First-principles data

## trigonal ordered Zn0.25Cd0.25Hg0.5S0.5Te0.5 (P3m1), (0001) plane strained biaxially by -2%
DFT (LDA) results
E_strain: 6.917 meV per atom
average in-plane stress (σxx + σyy)/2 (tensile > 0): -1.986 GPa

## MgGeN2 (P21/c), -1% biaxial strain in the (010) plane
PET-OMAD-S (machine-learned potential) results
E_strain: 1.495 meV per atom
average in-plane stress (σxx + σyy)/2 (tensile > 0): -1.839 GPa